- cesium thallium antimonide (CsTlSb) (P-1, no. 2): r²SCAN+rVV10 states at the Fermi level per eV per atom of its element (Tl 6s) 0.001, states at the Fermi level per eV per atom of its element (Tl 6p) 0.020, states at the Fermi level per eV per atom of its element (Sb 5s) 0.001, states at the Fermi level per eV per atom of its element (Sb 5p) 0.040
- magnesium iridium platinum silicide (Mg2Ir3PtSi4) (P-4m2, no. 115): DFT-r2SCAN states at the Fermi level per eV per atom of its element (Pt 5d) 0.18, states at the Fermi level per eV per atom of its element (Ir 5d) 0.38, states at the Fermi level per eV per atom of its element (Si 3p) 0.34
- LaZr2Pt2 intermetallic (I4/mmm, no. 139): DFT-r2SCAN states at the Fermi level per eV per atom of its element (La 5d) 1.08, states at the Fermi level per eV per atom of its element (La 4f) 0.10, states at the Fermi level per eV per atom of its element (Zr 4d) 0.60, states at the Fermi level per eV per atom of its element (Pt 5d) 0.15
- Pd8Ga2Ge (Immm): DFT-r2SCAN states at the Fermi level per eV per atom of its element (Pd 4d) 0.28, states at the Fermi level per eV per atom of its element (Ga 4s) 0.10, states at the Fermi level per eV per atom of its element (Ga 4p) 0.30, states at the Fermi level per eV per atom of its element (Ge 4s) 0.098, states at the Fermi level per eV per atom of its element (Ge 4p) 0.40
- strontium platinum boride (Sr2Pt5B4) (C2/m, no. 12): DFT-r2SCAN states at the Fermi level per eV per atom of its element (Sr 4d) 0.17, states at the Fermi level per eV per atom of its element (Pt 5d) 0.19, states at the Fermi level per eV per atom of its element (B 2p) 0.19
- ScTiRu2 intermetallic (P4/mmm, no. 123): DFT-r2SCAN states at the Fermi level per eV per atom of its element (Sc 3d) 0.30, states at the Fermi level per eV per atom of its element (Ti 3d) 0.39, states at the Fermi level per eV per atom of its element (Ru 4d) 0.27
- Y8C3O2 (C2/m, no. 12): DFT-r2SCAN states at the Fermi level per eV per atom of its element (Y 4d) 0.70, states at the Fermi level per eV per atom of its element (C 2p) 0.076, states at the Fermi level per eV per atom of its element (O 2p) 0.033
- Ti2AuAl2 intermetallic (P4/mbm, no. 127): DFT-r2SCAN states at the Fermi level per eV per atom of its element (Ti 3d) 0.64, states at the Fermi level per eV per atom of its element (Au 5d) 0.054, states at the Fermi level per eV per atom of its element (Al 3p) 0.11
- Mg5PdIn2 intermetallic (I4/mmm, no. 139): DFT-r2SCAN states at the Fermi level per eV per atom of its element (Pd 4d) 0.13, states at the Fermi level per eV per atom of its element (In 5s) 0.098, states at the Fermi level per eV per atom of its element (In 5p) 0.36
- europium iridium aluminum silicide (EuIrAl4Si2) (P4/mmm, no. 123): DFT-r2SCAN states at the Fermi level per eV per atom of its element (Eu 5d) 0.21, states at the Fermi level per eV per atom of its element (Eu 4f) 0.43, states at the Fermi level per eV per atom of its element (Ir 5d) 0.13, states at the Fermi level per eV per atom of its element (Al 3p) 0.22, states at the Fermi level per eV per atom of its element (Si 3p) 0.18
- Mg5ZnSn4 (P4/mmm): DFT-r2SCAN states at the Fermi level per eV per atom of its element (Zn 3d) 0.006, states at the Fermi level per eV per atom of its element (Sn 5s) 0.065, states at the Fermi level per eV per atom of its element (Sn 5p) 0.53
- RuBr3F (P2/c, no. 13): r²SCAN+rVV10 states at the Fermi level per eV per atom of its element (Ru 4d) 0.94, states at the Fermi level per eV per atom of its element (Br 4p) 0.25, states at the Fermi level per eV per atom of its element (F 2p) 0.050
- BaAg3Sn intermetallic (I4mm, no. 107): DFT-r2SCAN states at the Fermi level per eV per atom of its element (Ba 5d) 0.51, states at the Fermi level per eV per atom of its element (Ag 4d) 0.044, states at the Fermi level per eV per atom of its element (Sn 5s) 0.072, states at the Fermi level per eV per atom of its element (Sn 5p) 0.57
- La2Cu4ZnSn intermetallic (P-3m1, no. 164): DFT-r2SCAN states at the Fermi level per eV per atom of its element (La 5d) 1.40, states at the Fermi level per eV per atom of its element (La 4f) 0.10, states at the Fermi level per eV per atom of its element (Cu 3d) 0.094, states at the Fermi level per eV per atom of its element (Zn 3d) 0.008, states at the Fermi level per eV per atom of its element (Sn 5s) 0.025, states at the Fermi level per eV per atom of its element (Sn 5p) 0.54
- Nb3Rh4Cu (Pmma): DFT-r2SCAN states at the Fermi level per eV per atom of its element (Nb 4d) 0.80, states at the Fermi level per eV per atom of its element (Rh 4d) 0.46, states at the Fermi level per eV per atom of its element (Cu 3d) 0.15
- TiV5C3 (C2/m): DFT-r2SCAN states at the Fermi level per eV per atom of its element (Ti 3d) 0.56, states at the Fermi level per eV per atom of its element (V 3d) 0.84, states at the Fermi level per eV per atom of its element (C 2p) 0.053
- Ca6MgAl (I4/mmm): DFT-r2SCAN states at the Fermi level per eV per atom of its element (Ca 3d) 0.63, states at the Fermi level per eV per atom of its element (Al 3p) 0.80
- Hf4NS5 (C2/m): DFT-r2SCAN states at the Fermi level per eV per atom of its element (Hf 5d) 0.40, states at the Fermi level per eV per atom of its element (N 2p) 0.029, states at the Fermi level per eV per atom of its element (S 3p) 0.090
- ScUPo3 (Cmcm, no. 63): r²SCAN+rVV10 states at the Fermi level per eV per atom of its element (U 6d) 0.064, states at the Fermi level per eV per atom of its element (U 5f) 0.24, states at the Fermi level per eV per atom of its element (Sc 3d) 0.11, states at the Fermi level per eV per atom of its element (Po 6p) 0.022
- HgAsP (P-1, no. 2): r²SCAN+rVV10 states at the Fermi level per eV per atom of its element (Hg 5d) 0.008, states at the Fermi level per eV per atom of its element (As 4s) 0.028, states at the Fermi level per eV per atom of its element (As 4p) 0.24, states at the Fermi level per eV per atom of its element (P 3p) 0.22
- titanium copper germanide (TiCuGe) (P-62m, no. 189): DFT-r2SCAN states at the Fermi level per eV per atom of its element (Ti 3d) 0.14, states at the Fermi level per eV per atom of its element (Cu 3d) 0.010, states at the Fermi level per eV per atom of its element (Ge 4s) 0.001, states at the Fermi level per eV per atom of its element (Ge 4p) 0.009
- Ta2Pd3Pt2 intermetallic (C2/m, no. 12): DFT-r2SCAN states at the Fermi level per eV per atom of its element (Ta 5d) 0.76, states at the Fermi level per eV per atom of its element (Pd 4d) 0.19, states at the Fermi level per eV per atom of its element (Pt 5d) 0.21
- manganese iron silicide (Mn5Fe5Si6) (Amm2, no. 38): DFT-r2SCAN states at the Fermi level per eV per atom of its element (Mn 3d) 0.53, states at the Fermi level per eV per atom of its element (Fe 3d) 0.74, states at the Fermi level per eV per atom of its element (Si 3p) 0.14
- Cu7Ga intermetallic (Fm-3m, no. 225): DFT-r2SCAN states at the Fermi level per eV per atom of its element (Cu 3d) 0.090, states at the Fermi level per eV per atom of its element (Ga 4s) 0.066, states at the Fermi level per eV per atom of its element (Ga 4p) 0.42
- filled skutterudite Fe4LaSb12: DFT-r2SCAN states at the Fermi level per eV per atom of its element (La 5d) 0.25, states at the Fermi level per eV per atom of its element (La 4f) 0.082, states at the Fermi level per eV per atom of its element (Fe 3d) 0.56, states at the Fermi level per eV per atom of its element (Sb 5s) 0.010, states at the Fermi level per eV per atom of its element (Sb 5p) 0.091
- In5Ga4 intermetallic (C2/m, no. 12): DFT-r2SCAN states at the Fermi level per eV per atom of its element (In 5s) 0.11, states at the Fermi level per eV per atom of its element (In 5p) 0.27, states at the Fermi level per eV per atom of its element (Ga 4s) 0.081, states at the Fermi level per eV per atom of its element (Ga 4p) 0.30
- YMg3Au4 intermetallic (P4/mmm, no. 123): DFT-r2SCAN states at the Fermi level per eV per atom of its element (Y 4d) 0.98, states at the Fermi level per eV per atom of its element (Au 5d) 0.063
- Ca2PdGe (P21/m): DFT-r2SCAN states at the Fermi level per eV per atom of its element (Ca 3d) 0.14, states at the Fermi level per eV per atom of its element (Pd 4d) 0.13, states at the Fermi level per eV per atom of its element (Ge 4s) 0.006, states at the Fermi level per eV per atom of its element (Ge 4p) 0.40
- CeYbAl2O6 (Imm2): r²SCAN+U states at the Fermi level per eV per atom of its element (Ce 5d) 0.011, states at the Fermi level per eV per atom of its element (Ce 4f) 4.51, states at the Fermi level per eV per atom of its element (Yb 5d) 0.025, states at the Fermi level per eV per atom of its element (Yb 4f) 4.45, states at the Fermi level per eV per atom of its element (Al 3p) 0.003, states at the Fermi level per eV per atom of its element (O 2p) 0.045
- LaCeCu2Ge2 (P-3m1): DFT-r2SCAN states at the Fermi level per eV per atom of its element (Ge 4p) 0.094
- barium platinum copper antimonide (BaPtCuSb2) (P4/nmm, no. 129): DFT-r2SCAN states at the Fermi level per eV per atom of its element (Ba 5d) 0.23, states at the Fermi level per eV per atom of its element (Pt 5d) 0.28, states at the Fermi level per eV per atom of its element (Cu 3d) 0.13, states at the Fermi level per eV per atom of its element (Sb 5s) 0.031, states at the Fermi level per eV per atom of its element (Sb 5p) 0.41
- double perovskite IrGdSr2O6: DFT-r2SCAN states at the Fermi level per eV per atom of its element (Sr 4d) 0.045, states at the Fermi level per eV per atom of its element (Gd 5d) 0.10, states at the Fermi level per eV per atom of its element (Gd 4f) 0.025, states at the Fermi level per eV per atom of its element (Ir 5d) 1.71, states at the Fermi level per eV per atom of its element (O 2p) 0.18